According to r2SCAN-L, the (0001) surface plane of Sn2Ta (P6422, no. 181) (slab thickness = 14.8 Å) has a N(E) within ~0.2 eV of EF of 0.796 states/eV per atom.
According to HSE06 hybrid DFT, the (100) surface plane of Zn5Pd2 (P4/mbm, no. 127) (slab thickness = 4.4 Å) has a N(E) within ~0.2 eV of EF of 0.308 states/eV per atom.